Calculated properties

r2SCAN with HSE06 band edges predicts that Hᵢ in Ba₂BiSbO₆ (R3̄, #148) has a transition level ε(+/-) measured from the VBM of 2.38 eV and a transition level ε(+/-) measured down from the CBM of 0.49 eV.
r2SCAN with HSE06 band edges gives Mg_Sn in Mg₂SnSiP₄ (I4̄, #82) (remark: further charges may be stable) a transition level ε(-/2-) measured from the VBM of 0.92 eV and a transition level ε(-/2-) measured down from the CBM of 1.42 eV.
r2SCAN with HSE06 band edges predicts that F_S in Nd₁₀S₁₉ (P4₂/n, #86) (site 8g at 0.05 0.15 0.56) (remark: 4f levels left out) has a transition level ε(+/0) measured from the VBM of 1.17 eV and a transition level ε(+/0) measured down from the CBM of 0.02 eV.
hybrid DFT (HSE06) predicts that Hᵢ in Ag₂Ga₂TeS₃ (C2, #5) has a transition level ε(+/-) measured from the VBM of 1.59 eV and a transition level ε(+/-) measured down from the CBM of 0.33 eV.
hybrid DFT (HSE06) gives interstitial Ga in Y4Ga2O9 (P21/c) a transition level ε(3+/+) measured from the VBM of 3.12 eV and a transition level ε(3+/+) measured down from the CBM of 2.21 eV.
hybrid DFT (HSE06) predicts that In_Cd in AgCd₂InS₄ (I4̄2m, #121) has a transition level ε(+/0) measured from the VBM of 1.74 eV and a transition level ε(+/0) measured down from the CBM of 0.03 eV.
PBE0 predicts that the (F_O + Va_Hf) complex in m-HfO₂ (remark: the host may rearrange around F_O–v_Hf(0); the host may rearrange around F_O–v_Hf(-1)) has a transition level ε(0/-) measured from the VBM of 2.16 eV.
hybrid DFT (HSE06) predicts that Tm_Cs in anti-CdCl2-type Cs₂O (remark: further charges may be stable; 4f levels left out) has a transition level ε(2+/+) measured from the VBM of 0.93 eV, a transition level ε(2+/+) measured down from the CBM of 1.33 eV, a transition level ε(+/0) measured from the VBM of 2.19 eV and a transition level ε(+/0) measured down from the CBM of 0.07 eV.